Simulation summary

According to ωB97M-V/SMD//B3LYP-D4 with 12 explicit outer waters, the aqueous equilibrium [Ca(H2O)8]²⁺ + C2H4O7P2⁴⁻ ⇌ [Ca(C2H4O7P2)(H2O)4]²⁻ + 4 H2O (ligand, in any protonation state: 1-hydroxyethane-1,1-diphosphonate) (remark: this method missed its lab check; the method's mean absolute error on like measurements is 1.8 log units) has a log K for binding at 25 °C of 8.0 and a ΔG° of reaction at 25 °C of -45.4 kJ/mol.
According to PBE0-D3(BJ)/SMD//B3LYP-D4 with no outer waters, the aqueous equilibrium [SiO2F2]²⁻ + HF + H2O ⇌ [SiF3(OH)3]²⁻ (remark: not checked against measurements, and ωB97M-V/SMD's mean absolute error on binding constants is 8.1 log units) has a base-10 logarithm of the equilibrium constant at 25 °C of 9.9.
According to r2SCAN, zinc-blende-type AlN alloyed with Gd at a cation fraction of 16.7% (stress-free, one quasi-random Al40Gd8N48 cell) (remark: not checked against measurements) has an a of 4.526 Å.
According to ωB97M-V//ωB97X-D3(BJ), gaseous EtPO3H2 (name: ethylphosphonic acid) (remark: not checked against measurements) has an adiabatic ionization energy of 10.02 eV.
According to r2SCAN+rVV10, one In atom on defect-free freestanding single-layer 1T-ZrS₂ (where it lands) has an electrons lost by In according to Bader charge analysis of 0.75 e and a closest In–S distance of 2.85 Å.
According to r2SCAN+rVV10//rev-vdW-DF2, CH₃N* → CH₂N* + H* on Co(0001) (remark: not checked against measurements) has a reaction energy relative to isolated adsorbed species, without coadsorbate interactions of -0.07 eV.
According to r2SCAN+rVV10//rev-vdW-DF2, solid Ru(C11H19Si)2 (C11H19Si has SMILES CC(C)(C)[Si](C)(C)[c-]1cccc1) (molecular crystal, space group Pbcn, 4 formula units per primitive cell, hypothetical packing copied from the Fe analogue) (remark: the same calculation in rev-vdW-DF2 missed its lab check on differences between like compounds) has a ΔE_sub (static, no vibrations) of 138.6 kJ/mol and a heat of sublimation at 298 K (approximated as static energy − 2RT) of 133.7 kJ/mol.
At the LDA level, ZrO₂ in the antipolar Pbca structure with a cation-site Ge doping level of 6.25% (clamped to the polar phase's (001) plane at -2% biaxial strain, in its own lowest orientation, one quasi-random Zr30Ge2O64 cell) (remark: not checked against measurements) shows an energy referenced to the polar Pca21 film of -11.0 meV per formula unit.
At the ωB97M-V/SMD//B3LYP-D4 level, the aqueous cleavage of the Hf-O bond of HfF3-OSi(OH)3 (a cluster model of a silicate of Hf) by H3PO4 (3 further explicit waters, etchant at 1 mol/L, a path on which the metal first binds the new group) (remark: this method missed its lab check; no saddle was found, so a constrained structure stands in for it; includes the metal's uptake of water; the metal may hold too few waters; forms with a further bridge, which can be much lower, were left out) shows a relative electronic energy of TS1 (Hf–O bond forming, separated reactants = 0) of -109.4 kJ/mol and an E_elec rel. to isolated reactants (TS4, Hf-O breaking) of -114.2 kJ/mol.
According to RPBE on rescaled r2SCAN geometries, an isolated 0.77 nm thick (100) slab of Ir in Fm3̄m (4 atomic layers, with 6.7 Cl atoms/nm² adsorbed in an ordered layer on the top face, 300 K, current along [001]) (remark: not checked against measurements) has a width-normalized ballistic conductance at ΔEF = -0.2 eV of 15.8 G₀/nm, a width-normalized ballistic conductance at ΔEF = -0.1 eV of 14.9 G₀/nm, a width-normalized ballistic conductance at ΔEF = +0.1 eV of 13.8 G₀/nm and a width-normalized ballistic conductance at ΔEF = +0.2 eV of 12.4 G₀/nm.
According to rev-vdW-DF2//r2SCAN+rVV10, the etch step (*Si)2(*SiF)Si• + ClF3(g) → (*Si)2(*SiF)SiF + ClF2(g) (the dangling bond taking F from ClF3) on Si(100)-(2×1), with one F on each dimer atom (1.18 nm² cell) (remark: not checked against measurements; a structure isn't fully relaxed; its electronic state is in doubt; other bonds change too) has a product desorption energy of 1.93 eV.
According to HSE06 on r2SCAN geometries, bulk ZnO (P63mc) in which aluminum occupies 6.25% of the zinc positions (impurity density 2.6×10²¹ cm⁻³) (periodic array of neutral dopants, at the undoped r2SCAN lattice, no spin-orbit coupling) (remark: this method missed its lab check) has a calculated band gap change of the undoped host at the same electron concentration in a jellium background of -0.273 eV, an upward shift of the absorption onset energy (pristine host, same electron density, uniform neutralising background) of 1.819 eV, an optical effective mass of the undoped host with the same number of electrons added in a jellium background of 0.531 mₑ and an unscreened free-carrier plasma energy of the undoped crystal with as many electrons and a uniform neutralising background of 2.62 eV.
At the B3LYP-D4/C-PCM level, the second intermediate in the aqueous cleavage of the W-O bond of WO2(OH)-OWO2OH (a cluster model of WO3) by two HF (3 further explicit waters, etchant at 1 mol/L, its parts already together, a path on which the metal first binds the new group; at this point: with the bond whole and a new group other than water on the metal) shows a W–O_LG distance (LG: leaving group) of 2.366 Å, a W–F bond distance (new bond) of 1.933 Å and an angle θ between the newly formed bond and the bond to the leaving group (LG) of 76 degrees.
At the r2SCAN+rVV10 level, scandium-doped Hf₀.₅Zr₀.₅O₂ in the polar Pca2_1 phase, Sc on 6.25% of cation sites with compensating V_O on 1.56% of O sites ((001) film at +1% biaxial strain, one quasi-random Hf15Zr15Sc2O63 cell, single domain, axis 1 the long one and 3 along the polarization as counted from fluorite) (remark: not checked against measurements) shows an effective d33 of a film clamped by its substrate, along the film normal of -4.31 pm/V.
According to r2SCAN, an O atom (bonded to 3 Zn; to 4 Zn without the defect; 3.37 Å from the defect) at an O vacancy holding one H (charge -1; as H on metal; the missing O was bonded to 4 Zn; nearest metals Zn at 1.8 Å, Zn at 1.9 Å, Zn at 2.4 Å, Zn at 2.6 Å and Zn at 3.2 Å) in a-InZnO (In:Zn = 1:5) (remark: such values missed their lab check; a learned potential made the glass; it may ionize in a larger cell; metals trap two of the electrons, and in HSE06 such forms are almost never as stable as charge +1; the sign means little, as η is near 1) has a C_Q(¹⁷O) of -2.83 MHz and an electric-field-gradient (EFG) asymmetry η of 0.96.
At the PBE0-D3(BJ) on r2SCAN+rVV10 geometries level, the reaction P=O + NH3 → P(NH2)-OH of one molecule with one P=O bond in borophosphosilicate glass (BPSG) with 3 B and 2 P atoms per 14 Si atoms (Si₂₈B₆P₄O₇₅ cell) (at one 1.46 Å bond picked for a low product, with the attacked P bonded to 4 O, and the double bond's O to 1 P) (remark: barely checked against measurements; the glass is a bond-switching model; probably about 0.2 eV too low, to judge by coupled cluster on molecules) shows an E(TS) − E(free molecule) − E(empty glass) of 1.99 eV.
At the PBEsol ΔSCF on r2SCAN+rVV10 geometries level, a Hf atom (bonded to 4 I, and to 4 Mo of the surface) of intact adsorbed HfI4 on bare Mo(110) (coverage 0.89 per nm²) (remark: its lab check passed, but had no case like this; partly dissociated, with a bond stretched by over 18%; its calibration, in a metal, may not carry over; less sure for a transition metal in a compound) shows a Hf 4f7/2 binding energy (referenced to the Fermi level, calibrated to one measured line) of 15.01 eV.
According to r2SCAN ΔSCF, Al substituting for Zr in hafnium zirconium oxide (HfZrO₄) in Pc (polar orthorhombic phase, Hf and Zr in alternate (001) planes, charge -1, atom: Al with 6 O at 1.90 to 2.11 Å, part of the defect) (remark: such values missed their lab check, which had only other elements) has an Al 2p XPS chemical shift vs. Al on the Hf site (q = -1) of 0.01 eV, an Al 2p initial-state CLS vs. Al_Hf (q = -1) of 0.00 eV and a core-hole screening contribution to the Al 2p binding-energy shift with respect to substitutional Al_Hf with charge -1 of 0.01 eV.
According to PBEsol, Y₃Zn₁₁ intermetallic in Immm (r2SCAN structure, axes a < b < c) has a product of bulk resistivity and electron mean free path for current along a, with constant mean free path of 11.2 ×10⁻¹⁶ Ω m², a (ρ₀λ)_b, constant mean free path of 20.9 ×10⁻¹⁶ Ω m², a ρλ along the c axis at constant λ of 18.5 ×10⁻¹⁶ Ω m² and a resistivity scaling figure of merit ρλ (constant-λ approximation, from orientation-averaged σ) of 15.7 ×10⁻¹⁶ Ω m².
At the r2SCAN level, a Ga atom (bonded to 4 O at 1.82 to 1.91 Å) (the lower in coupling of 2 such) in amorphous In-Ga-Zn-O (In:Ga:Zn = 2:1:1) (defect-free, quenched sample 1) (remark: such values missed their lab check; a learned potential made the glass) shows a C_Q(⁷¹Ga) of 19.6 MHz and an electric-field-gradient (EFG) asymmetry η of 0.49.
According to PBEsol + defect scattering theory, off-center H on Al's site in Al3Sc in Pm-3m (remark: not checked against measurements) has a residual resistivity per atomic percent in the dilute limit of 9.67 μΩ cm per at.%.
At the harmonic transition-state theory on r2SCAN+rVV10//rev-vdW-DF2 level, Ti(NH₂)F₂* dissociation to Ti(NH₂)F* + F* on the TiN(100) surface exposing both N and Ti (remark: the same calculation in rev-vdW-DF2 missed its lab check on barriers) shows a log10 of the forward rate coefficient in s⁻¹ at 200 °C of -2.6, a log10 of the forward rate coefficient in s⁻¹ at 300 °C of 0.1, a log10 of the forward rate coefficient in s⁻¹ at 400 °C of 1.9 and a log10 kb (s⁻¹ per site, unit coverages) at 300 °C of 5.5.
According to r2SCAN+rVV10, the reaction BH3(g) → BH2* + H* (dissociative adsorption) at the two atoms of one dimer (bare Ge and bare Ge) on clean strained Ge(001)-(2×1), ε∥ = −3.0% (2.41 nm² cell) has a zero-point correction to Ea from the adsorbed state of -0.05 eV, a ΔE_ZPE of the TS with respect to the separated reactants of 0.04 eV and a ZPE correction to the adsorption energy of the unreacted adsorbed state of 0.09 eV.
At the r2SCAN+rVV10 level, Al₀.₇₅Sc₀.₂₅N in the flat-layer P6_3/mmc-type hexagonal structure (planarity imposed), 8.33% of cation sites occupied by Ga (stress-free, one quasi-random Al32Sc12Ga4N48 cell) shows a cell volume divided by the number of cation sites of 21.39 Å3 and an axial ratio c/a of 1.260.